DFT results

formula & symmetry & system & method & remark & result \\
\hline
Ti2Te2P & - & B substituting for P in a sheet, 14.3% B & r2SCAN meta-GGA & - & electronic density of states near the Fermi level (within about 0.4 eV) 0.413 states/eV per atom \\
TiMoC & I-4m2 & N substituting for C (next to 2 Mo and 4 Ti), 25% N & r2SCAN meta-GGA & - & electronic density of states near the Fermi level (within about 0.4 eV) 0.632 states/eV per atom \\
intermetallic TiAg & No. 129 & - & r2SCAN meta-GGA & - & electronic density of states near the Fermi level (within about 0.4 eV) 0.448 states/eV per atom \\
C14 ZrAl2 & - & - & DFT (PBEsol) & - & electronic density of states near the Fermi level (within about 0.4 eV) 0.376 states/eV per atom \\
vanadium germanide VGe3 & No. 223 & Si_Ge center, 16.7% Si & rSCAN & - & electronic density of states near the Fermi level (within about 0.4 eV) 0.485 states/eV per atom; degree of spin polarisation around E_F -15.19 %; total spin magnetic moment of the cell 3.696 μB; largest single-site spin moment (m_max) 1.756 μB \\
iron aluminum hydride Fe3AlH & No. 221 & - & DFT (PBEsol) & - & electronic density of states near the Fermi level (within about 0.4 eV) 0.756 states/eV per atom; degree of spin polarisation around E_F -63.71 %; largest single-site spin moment (m_max) 2.053 μB \\
LiMg2Pt & R-3m & Pd substituting for Pt, under +2% of biaxial strain in the (111) plane, 12.5% Pd & revPBE & - & electronic density of states near the Fermi level (within about 0.4 eV) 0.362 states/eV per atom \\
NbSi3C4 & P3m1 & P substituting for C (site 2 of 4), 1 in 16 & r2SCAN meta-GGA & - & electronic density of states near the Fermi level (within about 0.4 eV) 0.259 states/eV per atom \\
Ga3AlN2P2 & P3m1 & Ge substituting for N (next to 1 Al and 3 Ga), 1 in 8 & DFT (PBEsol) & - & electronic density of states near the Fermi level (within about 0.4 eV) 0.144 states/eV per atom \\
Pt2SSe3 & No. 10 & - & DFT-LDA & - & electronic density of states near the Fermi level (within about 0.4 eV) 0.237 states/eV per atom \\
MoTaS2Se2 & No. 187 & Cl_S center, 1 in 8 & rev-vdW-DF2 & - & electronic density of states near the Fermi level (within about 0.4 eV) 0.298 states/eV per atom \\
β-MnO2 & P42/mnm & Sn substituting for Mn, 1 in 8 & r2SCAN meta-GGA & - & electronic density of states near the Fermi level (within about 0.4 eV) 0.024 states/eV per atom; degree of spin polarisation around E_F 14.37 %; total spin magnetic moment of the cell 3 μB; largest single-site spin moment (m_max) 2.445 μB \\
C15 CaAl2 & No. 227 & neutral Al_Ca center, 24-atom cell & DFT (PBEsol) & - & electronic density of states near the Fermi level (within about 0.4 eV) 0.509 states/eV per atom \\
rock-salt HfN & - & neutral Va_Hf center, 54-atom cell & r²SCAN+rVV10 & doubtful & electronic density of states near the Fermi level (within about 0.4 eV) 0.236 states/eV per atom \\
intermetallic WRu & No. 187 & neutral Va_Ru center, 36-atom cell & DFT (PBEsol) & - & electronic density of states near the Fermi level (within about 0.4 eV) 0.865 states/eV per atom \\
intermetallic YAgMg & No. 189 & - & DFT (PBEsol) & - & electronic density of states near the Fermi level (within about 0.4 eV) 0.861 states/eV per atom \\